r²SCAN+rVV10 gives the reaction Se-Se + HCl → Se-Cl + H-Se of one molecule with one Se-Se bond in amorphous GeSe2 network (at one 2.35 Å bond picked as typical, with the attacked Se bonded to 1 Se and 1 Ge, and the leaving Se to 1 Se and 1 Ge at an angle of 96° to the bond, with the molecule beside it, before it reacts) (remark: a learned potential made the glass) a distance between the attacked and leaving Se atoms of 2.34 Å, a distance of the molecule's chlorine atom from the attacked selenium atom of 4.23 Å, a r(Cl_mol···H_transferred) of 1.32 Å and a r(leaving Se···transferred H) of 7.40 Å.